With G₀W₀@r2SCAN, we obtain for defect zinc-blende Si3P4 a theoretical G0W0 band gap of 1.15 eV.